| compound | symmetry | system | functional | result |
|---|---|---|---|---|
| Al2CS | R3m | - | PET-OMat-S (machine-learned potential) | bulk modulus K 94 GPa |
| SnPtTeSSe2 | - | neutral Te vacancy in a sheet, 36-atom cell | DFT (PBEsol) | calculated largest gap near EF 0.518 eV; calculated energy gap between occupied and unoccupied states 0.518 eV |